cubic lithium selenide (111) on top of tetragonal Ba₂ZrO₄(001) by r2SCAN+rVV10 with HSE06 band edges → valence offset (film less substrate) 1.01 eV, conduction offset (film less substrate) 0.0747 eV
orthorhombic silicon triboride (110) on top of cubic gallium arsenide (110) by r2SCAN+rVV10 with HSE06 band edges → valence offset (film less substrate) -0.600 eV, conduction offset (film less substrate) 0.284 eV